{"compound": "clean Pt(111) surface", "system": "one impact of a neutral 6.8 eV Xe atom, incidence angle 30° from the surface normal, impact parameters 1.00 and 1.90 Å to two top-layer Pt atoms, slab at 0 K, at peak force on the projectile", "method": "r²SCAN molecular dynamics", "remark": "one trajectory, not a mean", "force acting on the projectile [eV/Å]": 13.4, "internuclear distance between the projectile and the closest Pt atom [Å]": 2.13, "vertical distance of the projectile below the host's top atom (negative above it) [Å]": -1.73, "kinetic energy of the projectile [eV]": 1.99}
{"compound": "bare Si(100) p(2x2) slab with tilted dimers", "system": "one impact of a neutral 50 eV Ar atom, perpendicular incidence, nominal impact point 0.1 Å from the topmost Si, incidence axis 0.10 Å from Si in the top layer and 1.82 Å from Si 1.4 Å below that layer, T_s = 0 K, evaluated at the projectile's force maximum", "method": "r²SCAN molecular dynamics", "remark": "one trajectory, not a mean", "force acting on the projectile [eV/Å]": 80.7, "internuclear distance between the projectile and the closest Si atom [Å]": 1.35, "vertical distance of the projectile below the host's top atom (negative above it) [Å]": -1.08, "kinetic energy of the projectile [eV]": 16.67}